Calculated properties

Q: What does a mean-field microkinetic model on r2SCAN+rVV10//rev-vdW-DF2 (worse than guessing on published processes) give for Ir thermal ALD process IrH(CO)<sub>4</sub>/O<sub>2</sub>/CH<sub>3</sub>OH on Ir(111) (doses: 10 Pa for 2 s then 100 Pa for 10 s then 100 Pa for 10 s, with 5 s purges) (remark: this model missed its lab check; the model has no sink for the precursor's carbon, so any that stays limits growth; self-limited growth)?
A: The net number of Ir atoms deposited per unit area per cycle at 100 °C is 2.9 atoms/nm².